Calculated properties

a-SiO2 with a surface OH coverage of 4.1 per nm², bis(cyclopentadienyl)dimethylhafnium adsorbed on a full inhibitor layer of bis(dimethylamino)dimethylsilane (bound by SiMe2(NMe2)2 + H* → SiC4H12N* + C2H7N; 2.1 per nm²), less one molecule per cell,, 1.45 nm² surface unit cell; optB88-vdW//r2SCAN+rVV10 (remark: not checked against measurements; one patch of a glass that a learned potential made; the reference layer relaxed to a lower form; the slab has a lower form); E_ads of the molecule (negative = bound): -1.10 eV